First-principles data

r2SCAN ΔSCF on r2SCAN+rVV10 geometries predicts that a surface O atom (bonded to 2 Hf, and to Mo of the adsorbate; 0.1 Å above the adsorbate-free surface's top heavy atom) beside reacted MoO2Cl2 (split into ClMoO2 (on Hf and O) and Cl (on Hf)) on clean m-HfO2(001) (0.95 nm⁻² coverage) (remark: its lab check passed, but had no case like this; the surface is metastable, as it has a lower form; other products may be lower) has an O 1s BE (vs. E_vac of the adsorbate-free surface, one-point calibration to experiment) of 536.29 eV, an O 1s BE shift from the substrate signal of 0.24 eV, an O 1s BE shift from the substrate line (initial-state part only) of 0.28 eV and an O 1s final-state shift vs. the substrate line of -0.04 eV. PBEsol ΔSCF on r2SCAN+rVV10 geometries predicts that a surface O atom (bonded to H and Si; donating an H bond to O; 2.5 Å below the adsorbate-free surface's top heavy atom) beside reacted CF3COOH (split into C2F3O2 (on Si) and H (on O)) on dehydrated amorphous SiO2 with strained, exposed Si sites and 1.4 free OH/nm² (0.69 nm⁻² coverage) (remark: its lab check passed, but had no case like this; one small patch, and a learned potential made the glass; the surface is metastable, as it has a lower form; other products may be lower) has an O 1s BE (vs. E_vac of the adsorbate-free surface, one-point calibration to experiment) of 537.82 eV and an O 1s BE shift from the substrate signal of -0.35 eV. r2SCAN ΔSCF on r2SCAN+rVV10 geometries gives a surface O atom (bonded to H and 2 Al; level with the adsorbate-free surface's top heavy atom) beside reacted HCl (split into Cl (on Al) and H (on O)) on bare amorphous Al2O3 (coverage 0.90 per nm²) (remark: its lab check passed, but had no case like this; one small patch, and a learned potential made the glass; other products may be lower) an O 1s BE (vs. E_vac of the adsorbate-free surface, one-point calibration to experiment) of 539.03 eV, an O 1s BE shift from the substrate signal of 2.16 eV, an O 1s BE shift from the substrate line (initial-state part only) of 1.25 eV and an O 1s final-state shift vs. the substrate line of 0.91 eV.